Simulation summary

[r²SCAN] Tl₂PdF₈ in C2/m, monoclinic: net moment = 0.00 μB/atom
[r²SCAN] V6AuGa in Pm-3: net moment = 0.00 μB/atom
[r²SCAN+rVV10] Gd₆FeBi₂ in P-62m, hexagonal: net moment = 5.12 μB/atom
[r²SCAN] Y₃ScPd₂ in Immm, orthorhombic: net moment = 0.00 μB/atom
[r²SCAN] TiNbMn₂ in P4/mmm, tetragonal: net moment = 0.15 μB/atom
[r²SCAN] La2AuGe2 in C2/m: net moment = 0.00 μB/atom
[r²SCAN+U] Li₂Fe₂O(PO₄)₂F in P1, triclinic: net moment = 0.00 μB/atom
[r²SCAN+U] Ti7W6O30 in P1: net moment = 0.01 μB/atom
[r²SCAN+U] Sr₂NbMoO₆ in C2/m, monoclinic: net moment = 0.00 μB/atom
[r²SCAN] Ca₈IrBi₂ in C2/m, monoclinic: net moment = 0.12 μB/atom
[r²SCAN] EuSiTeO₆ in P312, trigonal: net moment = 0.00 μB/atom
[r²SCAN+rVV10] Na3LaU2Se6 in C2/m: net moment = 0.50 μB/atom
[r²SCAN+U+rVV10] CuNi2(SeO3)2Cl2 in C2/m: net moment = 0.00 μB/atom
[r²SCAN] FePd₁₂Ga₃ in P4/mmm, tetragonal: net moment = 0.00 μB/atom
[r²SCAN] Ni₂FeSe₄ in C2/m, monoclinic: net moment = 0.25 μB/atom
[r²SCAN] YBi₂IrO₈ in Cmmm, orthorhombic: net moment = 0.00 μB/atom
[r²SCAN] VPdPt₂ in I4/mmm, tetragonal: net moment = 0.00 μB/atom
[r²SCAN] Cu3V2O8 in P21/c: net moment = 0.00 μB/atom
[r²SCAN+rVV10] Rb₂Ag₂NpTe₄ in C2/m, monoclinic: net moment = 0.00 μB/atom
[r²SCAN] MnNi₃Zn₄ in Immm, orthorhombic: net moment = 0.57 μB/atom
[r²SCAN+U] ramsdellite MnO₂ in Pnma, orthorhombic: net moment = 0.00 μB/atom
[r²SCAN] Cr3Ni in Pm-3n: net moment = 0.00 μB/atom
[r²SCAN] Ti₂FeRu in P4/mmm, tetragonal: net moment = 0.04 μB/atom
[r²SCAN+rVV10] Ba₈RhAg₂ in C2/m, monoclinic: net moment = 0.07 μB/atom